Formula & Space group & Functional & Result \\
\hline
Lu$_4$Pd$_5$In intermetallic & #123 & r2SCAN+SOC & E$_f$ -0.9 eV atom⁻¹ \\
Cu$_2$Al intermetallic & #139 & GGA-PBEsol & mean atomic volume 12 A^3/atom \\
Y$_2$Ni$_8$SiGe & #71 & r²SCAN & unit cell dimension a 5.019 Å; unit-cell edge length b 7.889 Å; unit-cell edge length c 8.200 Å; theoretical density 7.652 g cm⁻³; average nearest-neighbor distance 2.435 Å \\
Ru$_2$Al$_3$ intermetallic & #139 & r2SCAN+SOC & electronic DOS in a window of about ±0.2 eV centered on the Fermi energy 0.236 states/eV per atom \\